{"compound": "amorphous-phase InGaZnO₄", "system": "O atom (bonded to 1 In, 1 Ga and 1 Zn; 3.20 Å from the defect) at interstitial H (charge -1; as H on metal; nearest metals Zn at 1.7 Å, In at 1.9 Å, Zn at 2.6 Å, Zn at 3.4 Å and Ga at 3.4 Å)", "method": "LAK on r2SCAN geometries", "remark": "such values missed their lab check; a learned potential made the glass; usually not the lowest form at this charge", "nuclear quadrupole coupling constant C_Q of ¹⁷O [MHz]": 5.59}